First-principles data

Calculations on YPo (Fm-3m) with r2SCAN+rVV10 yield a mean atoms-in-molecules (AIM) basin volume for Y of 18.4 Å^3 and a mean atoms-in-molecules (AIM) basin volume for Po of 44.3 Å^3.

With r2SCAN, we obtain for BiAlO4 (bismuth aluminum oxide) (Cmmm) an Al NQCC (absolute value) of 5.99 MHz and a highest ν_NQR(Al) of 1.80 MHz.

Calculations on LiZnIn2Br5 (lithium zinc indium bromide) (Cmc2_1) with r2SCAN+rVV10 yield a principal EFG component V_zz at the Li site of 0.038 ×10²¹ V/m², a η_Q(Li) of 0.51, a Li NQCC (absolute value) of 0.037 MHz, a highest ν_NQR(Li) of 0.019 MHz, a principal EFG component V_zz at the Zn site of -2.52 ×10²¹ V/m² and a η_Q(Zn) of 0.35.

Calculations on the La-Ag-Ga-Al compound La4Ag2GaAl (R-3m) with r2SCAN yield a mean imaginary part of the interband dielectric function from 800 to 2500 nm of 41.